First-principles data

CaCo$_2$P$_2$, slab model of the (100) surface, about 8 Å thick, orientation given in the ordered crystal's axes, with strontium in place of the outermost calcium / DFT-HSE06 / workfunction: 3.48 eV
K$_2$MgH$_4$ (I4/mmm), (001) surface, 20.1-Å-thick slab / SevenNet-0 (machine-learned potential) / E$_{surf}$: 0.11 J/m2